DFT results

rev-vdW-DF2//r2SCAN+rVV10 gives the etch reaction AlF3(s) + 3 iPrOH(g) → Al(OiPr)3(g) + 3 HF(g) of crystalline AlF$_3$ [R-3c] (remark: only r2SCAN+rVV10 has a lab check's verdict) a net reaction energy per atom removed of 4.25 eV. r2SCAN+rVV10 gives the reaction O-Al(iBu)2* + H2O → O-Al(iBu)(OH)* + isobutane (co-reactant's ligand exchange; following O-H* + Al(iBu)3 → O-Al(iBu)2* + isobutane; the grafted Al is bonded to one O and one OH of the surface) on α-cristobalite SiO$_2$(101) with a single-silanol surface concentration of 4.9 × 10¹⁴ cm⁻² (computational cell spanning 1.63 nm^2) (remark: includes a rearrangement of the surface) a ZPE contribution to the adsorption energy of the intact reactant of 0.10 eV. RPBE on r2SCAN geometries predicts that Nb migration by the interstitial mechanism in CoSi2 [Fm-3m] (remark: not checked against measurements) has a migration barrier in all three dimensions of 2.52 eV and a solution energy at the highest saddle point, relative to bulk Nb of 2.64 eV. r2SCAN meta-GGA predicts that N_As at the B core of the 90° Shockley partial dislocation in As1 B1 [F$\bar{4}$3m, #216] (Burgers vector 1/6⟨112⟩, line along ⟨110⟩, glide plane (111), core structure: glide set, with the double-period reconstruction, one defect per 13.5 Å of line) (remark: this method missed its lab check in Si; the clean dislocation would itself be charged) has an E$_b$ to the dislocation (q = 0, E$_b$ > 0 attractive) of 0.99 eV. r2SCAN meta-GGA predicts that near-interfacial interstitial C in a stack of nitrided SiO$_2$ on the polar faces of 4H-SiC (2.2 Å into the amorphous SiO2 from interface 2, the C face, (000-1), of 4H-SiC against nitrided SiO2, bonded to 1 O + 1 Si at charge +2, bonded to 1 O + 2 Si at charge -2) (remark: one site in one model; a metastable level in HSE06; includes a wider rearrangement of the stack; the same calculation in HSE06 missed its lab check) has a (+1/0) charge transition level above the VBM of 4H-SiC of 0.14 eV. r2SCAN meta-GGA predicts that an O atom (bonded to 1 In, 1 Ga and 2 Zn; 3.93 Å from the defect) at interstitial H (charge -1; as H on metal; nearest metals In at 1.9 Å, In at 2.0 Å, Ga at 3.0 Å, Ga at 3.2 Å and In at 3.4 Å) in amorphous phase of In-Ga-Zn-O with 2:3:1 cation stoichiometry (remark: such values missed their lab check; a learned potential made the glass; the structure isn't a minimum in HSE06; usually not the lowest form at this charge) has a ¹⁷O C_Q of -3.10 MHz and an EFG asymmetry parameter η of 0.49. RPBE//rev-vdW-DF2 gives the reaction AlH(CH3)2* → Al(CH3)2* + H* on Al-terminated θ-CuAl2(001) precovered with 2.2 dmap per nm² (1.83 nm² cell, dmap: 1-dimethylamino-2-propoxide) (remark: the layer rearranges into a higher form than its reference, and a lower one may exist; the surface itself rearranges; the top lies below the separated reactants or products) an intrinsic activation energy of the surface step, from the adsorbed reactant of 0.48 eV. PBEsol on r2SCAN+rVV10 geometries predicts that anatase TiO2 with 3 Ta for Ti and 1 Li for Ti in 16 formula units (lowest arrangement found, stress-free, space group Pmm2, the ideal anatase cell's axes a ≤ b) (remark: this method missed its lab check) has an ion-clamped dielectric constant in the a direction of 6.35, a high-frequency dielectric constant along b of 6.28 and a c-axis electronic dielectric constant of 5.75. LAK on r2SCAN geometries gives an O atom (bonded to 2 Ga and 1 Zn at 1.86 to 1.94 Å) in amorphous gallium-zinc oxide (2:1 Ga:Zn) (quenched, defect-free, sample ID 5) (remark: such values missed their lab check; a learned potential made the glass) a ¹⁷O C_Q of 5.67 MHz. optB86b-vdW on r2SCAN geometries gives Cd in solid solution in C1 Ta1 [Fm$\bar{3}$m, #225] (chemical potentials bounded by the elemental phases or spontaneous vacancy formation, competing compounds not considered) (remark: the same calculation in r2SCAN missed its lab check) a Q (V_C mechanism, equilibrium, Ta-rich, from the most stable site) of 5.18 eV and an equilibrium activation energy Q for diffusion via C vacancies in the C-rich limit, measured from its lowest-energy site of 6.97 eV. r2SCAN meta-GGA predicts that the N$_{O}$–Li$_{Zn}$ pair in Ga1 In1 O4 Zn1 [P2/m, #10] (ordered cation arrangement, O site bonded to 2 Ga and 2 Zn at 2.03 Å on average, net magnetization 1 μB (q = -1), 0 μB (q = -2)) (remark: the pair isn't bound at some charges; one charge would lose its carrier to a band; such barriers missed their lab check, and real ones can be far lower) has a classical electron trapping barrier from configuration-coordinate potential energy curves, defect charge -1 before capture of 0.47 eV, a Marcus barrier for electron capture in charge state -1 of 0.42 eV and a Marcus barrier for hole capture in charge state -2 of 0.13 eV. DFT (PBEsol) predicts that randomly placed Nb atoms on Mo sites in Mo [Im-3m] (6.0 per 100 lattice sites) has a typical Nb–Nb NN distance of 3.23 angstrom, a typical separation of Nb from its nearest Mo neighbour of 2.71 angstrom and a typical Mo–Mo NN distance of 2.69 angstrom. DFT (PBEsol) predicts that Ir grain-boundary diffusion in fcc Rh along the Σ5 (310)[001] symmetric tilt boundary (remark: the same calculation in r2SCAN missed its lab check) has an activation energy for diffusion along [001] (including any defect formation energy) of 1.62 eV. HSE06 hybrid DFT gives the point defect Re$_{Hf}$ in Hf1 O4 Zr1 [P2$_1$, #4] (alloy with ordered site occupancies) a nearest-neighbour Re–O distance, charge state +3 of 1.75 angstrom, a Δr(Re) from the lattice site, q = +3 of 0.06 angstrom, a nearest-neighbour Re–O distance, charge state +2 of 1.82 angstrom, a Δr(Re) from the lattice site, q = +2 of 0.05 angstrom, a nearest-neighbour Re–O distance, charge state +1 of 1.94 angstrom and a Δr(Re) from the lattice site, q = +1 of 0.05 angstrom. HSE06-D3(BJ)//r2SCAN+rVV10 predicts that the etch step (*NH)2(*O)SiF + HCl(g) → (*NH)2SiClF + *OH (HCl breaking the Si-O back bond) on amorphous Si2N2O with 1.7 NH2, 3.4 OH and 3.4 NH per nm² (at the Si that starts bonded to F at 1.59, O at 1.64, N at 1.69 and N at 1.71 Å, whose 1.64 Å bond breaks, 1.18 nm² cell) (remark: r2SCAN+rVV10 missed its lab check on barriers; a higher saddle may lie on the way; a proton is already shared or passed in the adsorbed state; its edge-sharing tetrahedra may be unusually reactive; one patch of a glass that a learned potential made; one site of one small amorphous model; the surface is metastable, as it has a lower form) has an activation energy E$_a$ with respect to the adsorbed reactant state of 1.94 eV. optB88-vdW//rev-vdW-DF2 predicts that SiBr$_2$(ads) → SiBr(ads) + Br(ads) on HfSi(210) (Si termination, b < c < a setting) (remark: the same calculation in rev-vdW-DF2 missed its lab check) has an intrinsic activation energy of the surface step, from the adsorbed reactant of 0.07 eV and a TS energy vs. gas-phase reactant of -2.79 eV.